First-principles data

[rev-vdW-DF2] AlCl₃ adsorbed on the Al/Rh-terminated RhAl(110) surface: shortest bond from adsorbate Al to surface Rh = 2.44 Å, shortest bond from adsorbate Al to surface Al = 2.96 Å, shortest bond from adsorbate Cl to surface Rh = 2.56 Å, shortest bond from adsorbate Cl to surface Al = 2.46 Å, longest Al-Cl bond length within the adsorbate = 2.31 Å
[rev-vdW-DF2] AlH(hfac) adsorbed on the Rh(111) surface, hfac: hexafluoroacetylacetonate: shortest bond from adsorbate Al to surface Rh = 2.47 Å, shortest bond from adsorbate H to surface Rh = 1.68 Å, shortest bond from adsorbate O to surface Rh = 2.18 Å, shortest bond from adsorbate C to surface Rh = 2.14 Å, Al-H bond length within the adsorbate = 1.86 Å, longest Al-O bond length within the adsorbate = 1.85 Å